hcp Ag (space group P63/mmc), -3.6% biaxial strain in the (0001) plane, other dimensions held by PBE+D3(BJ) → DOS within ~0.2 eV of EF 0.280 states/eV per atom, average vF 13.40 10⁵ m/s, average of the two in-plane principal stresses (tension taken as positive) -12.19 GPa
dhcp Pd by PBE → DOS within ~0.2 eV of EF 2.244 states/eV per atom, average vF 2.239 10⁵ m/s
AsTe2I (space group Pmma), lattice parameters set to AuTe2I values by PBEsol → DOS within ~0.2 eV of EF 0.586 states/eV per atom
Ba2PbSnO6 (space group P4/mmm), +3% biaxial strain in the (001) plane by PBE (remark: doubtful) → DOS within ~0.2 eV of EF 0.125 states/eV per atom, E_strain 18.93 meV atom⁻¹
PdTa2S2Se4 (space group C2/m), (010) plane strained biaxially by +2% by PBE+D3(BJ) → DOS within ~0.2 eV of EF 0.192 states/eV per atom, E_strain 5.380 meV atom⁻¹, average of the two in-plane principal stresses (tension taken as positive) 2.132 GPa
TiRu3Al6 (space group Amm2), at 5 GPa by PBEsol → DOS within ~0.2 eV of EF 0.412 states/eV per atom
HfTaNbN3 (space group Imm2), +3.6% strain applied along the [001] axis by PBE → DOS within ~0.2 eV of EF 0.286 states/eV per atom, E_strain 12.16 meV atom⁻¹, uniaxial tensile stress (negative in compression) 9.760 GPa
MoRu (space group P-6m2), (0001) plane strained biaxially by -2.4% by LDA → DOS within ~0.2 eV of EF 0.791 states/eV per atom, average vF 5.803 10⁵ m/s
Li2AgAl (space group Fm-3m) by vdW-DF2 → DOS within ~0.2 eV of EF 0.338 states/eV per atom, average vF 10.02 10⁵ m/s, shear modulus (VRH average) 17.09 GPa, Hill-averaged Young's modulus 44.73 GPa, stiffness matrix element C11 42.72 GPa, stiffness matrix element C12 36.96 GPa
SnReSe4 (space group P-6m2), -0.8% biaxial strain in the (0001) plane by rev-vdW-DF2 → DOS within ~0.2 eV of EF 0.603 states/eV per atom, E_strain 1.453 meV atom⁻¹, average of the two in-plane principal stresses (tension taken as positive) -1.208 GPa
Mg3Pd3As4 (space group P-43m), lattice parameters set to Mg3Cu3As4 values by PBE → DOS within ~0.2 eV of EF 0.545 states/eV per atom
NbSbBr (space group P3m1) by LDA → DOS within ~0.2 eV of EF 0.663 states/eV per atom, average vF 3.671 10⁵ m/s